Computed values

* SnHgSr₂Te₄ [P4/mmm, no. 123]: HSE06 computed E_gap 0.00 eV
* ZnBaPH [P4/nmm, no. 129]: derived from G0W0@HSE06 one-shot GW bandgap correction ΔE_g on top of HSE06 0.41 eV
* GeSbAsTe [Pm, no. 6]: vdW-DF3-opt2 V/N 26.5 Å³/atom
* stannite-type CuMn2InSe4 [I-42m]: r2SCAN V/N 24.7 Å³/atom
* ordered KSn₀.₅Si₀.₅ [C2/c, no. 15]: r2SCAN volumetric mass density 2.62 g/cm^3, E_coh per atom 2.62 eV atom⁻¹
* Ru₂CaGe₂ [Fddd, no. 70]: PBE total magnetic moment per atom 0.00 μB per atom
* Ta₂ScGdB₆ [Pmn2₁, no. 31]: the learned potential PET-OMATPES, at its own relaxed structure and not DFT's MLIP-optimized volume 11.43 Å³/atom, formation energy (MLIP relaxation, no DFT) -0.721 eV atom⁻¹, ML-predicted energy above hull at the ML-relaxed geometry 61 meV/atom
* CuMnAsS [Cmcm, no. 63]: r2SCAN maximum local magnetic moment 3.75 μB, magnetisation μ_0M 0.00 T, absolute spin polarisation at the Fermi level 0.0 %, energy of the lowest non-ferromagnetic order relative to the ferromagnetic state -285.9 meV per magnetic atom
* TaZrC₂ [P6₃/mmc, no. 194]: r2SCAN formation energy from the elements -0.81 eV atom⁻¹
* Mg7Zr3As4Se6 [R3m], no spin: r²SCAN+rVV10 V/N 20.3 Å³/atom
* WOBr₄ [I4, no. 79], gap: HSE06, wavelength: 589, thickness: 500: r²SCAN+rVV10 with independent particles and HSE06's gap, where absorption reaches 1 per μm absorption onset (α = 1 μm⁻¹) 1.81 eV
* ordered CoI₀.₅Br₂.₅ [Fdd2, no. 43]: HSE06 computed E_gap 2.18 eV